DFT results

LiZnPO4 (I-4), (100) surface, 11.8 Å film by PBEsol → electron affinity 3.85 eV